Computed values

Task: estimate the DFT (PBEsol) result for Ni2AuPb (Fm-3m, cubic) (remark: without LO-TO splitting).
Answer: highest phonon wavenumber at q = 0 (without LO–TO splitting) 177 cm⁻¹

Q: What does DFT (PBEsol) give for marcasite-type FeSe2 (Pnnm, orthorhombic) (pressure: 4 GPa) (remark: without LO-TO splitting)?
A: The highest phonon wavenumber at q = 0 (without LO–TO splitting) is 342 cm⁻¹.